Simulation summary

Crystal  Symmetry  Method  Remark  Mixing energy relative to Be3Mg and Be3Ga in the P-6m2 structure [meV/atom]
hexagonal Be9Mg2Ga  P-62m, hexagonal  LDA  doubtful: it includes the strain energy of another functional's geometry  -58.05